Calculations on Pt on the Cd site (Pt_{Cd}) in stannite-type copper cadmium tin sulfide (1 of 4 replaced) with HSE06 hybrid DFT yield a maximum spin magnetic moment on a single atom of 0.767 μ_B.
Calculations on Cu on the Pd site (Cu_{Pd}) (site 2 of 3) in rhombohedral Pd4Zr3 (space group R-3) (1 of 16 replaced) with PET-MAD-S 1.6 (machine-learned potential) yield a ΔE_sub of 1.1 eV.